Pm-3m AuZn(110) on I-42d AgInTe2(110); r2SCAN+rVV10 with HSE06 band edges (remark: this method failed a lab check: a barrier's change between two metals on one substrate); electron injection barrier 0.171 eV; hole injection barrier 0.626 eV
orthorhombic AuSn₄(010) deposited on W(100) [Im3̄m]; r2SCAN+rVV10; work of interfacial separation 2.92 J m⁻²; shortest nearest-neighbor distance across the interface 2.78 Å; contact potential difference Φ(AuSn₄) − Φ(W) -0.237 eV
WSi2N4 on PbI2; HSE06 with r2SCAN's spin-orbit shift; computed E_g(PbI₂) 2.54 eV; computed E_g(WSi₂N₄) 2.73 eV
Pnma Sb2S3(100) on P-4m2 InGaAs2(001) [zincblende (100)]; r2SCAN+rVV10; work of interfacial separation 0.329 J m⁻²; shortest nearest-neighbor distance across the interface 2.67 Å; interfacial dipole -0.313 eV
orthorhombic W₂C(101) deposited on rhombohedral GaGeTe(0001); r2SCAN+rVV10 (remark: this method failed a lab check: work of separation); work of interfacial separation 1.59 J m⁻²
hexagonal LaGa₂(101̄2) deposited on orthorhombic InPO₄(112); r2SCAN+rVV10; shortest nearest-neighbor distance across the interface 2.04 Å; interfacial dipole -2.91 eV
hexagonal Mg(0001) deposited on tetragonal ZrH₂(112), fit 3; r2SCAN+rVV10; work of interfacial separation 1.51 J m⁻²; shortest nearest-neighbor distance across the interface 2.04 Å; contact potential difference Φ(Mg) − Φ(ZrH₂) 0.649 eV
cubic Mg₂Si(111) deposited on cubic GaAs(110); r2SCAN+rVV10; work of interfacial separation 0.686 J m⁻²; shortest nearest-neighbor distance across the interface 2.53 Å; interfacial dipole -1.29 eV
Ag₃O (space group P3̄1m); r2SCAN; total magnetic moment per atom 0.00 μB/atom
W(100) [Pm3̄n] deposited on triclinic HfZrO₄(001) [baddeleyite (001)]; r2SCAN+rVV10 (remark: this method failed a lab check: work of separation); work of interfacial separation 2.97 J m⁻²
PdSi/Si(100) stack; r2SCAN with HSE06 band edges (remark: this method failed a lab check: a barrier's change between two nitrides or other such compounds on Si or Ge); electron injection barrier 0.626 eV; hole injection barrier 0.493 eV
tetragonal TaAs(001) deposited on cubic Au(110), fit 4; r2SCAN+rVV10; shortest nearest-neighbor distance across the interface 2.63 Å; contact potential difference Φ(TaAs) − Φ(Au) -0.721 eV
tetragonal Ba₄As₂O(001)/trigonal La₂O₂S(0001) heterointerface; r2SCAN+rVV10 with HSE06 band edges; hole barrier from Ba₄As₂O into La₂O₂S 2.24 eV; electron barrier from La₂O₂S into Ba₄As₂O -0.713 eV
Hf3SnO8 (space group P1); HSE06; computed band gap E_g 5.34 eV
hexagonal Ni₃N(0001) deposited on rhombohedral Bi₂Te₃(0001); r2SCAN+rVV10 (remark: this method failed a lab check: work of separation); work of interfacial separation 1.73 J m⁻²
trigonal SrGeTeO₆(0001) deposited on rhombohedral CaPtF₆(011̄2); r2SCAN+rVV10; work of interfacial separation 0.310 J m⁻²; shortest nearest-neighbor distance across the interface 2.64 Å; interfacial dipole -0.811 eV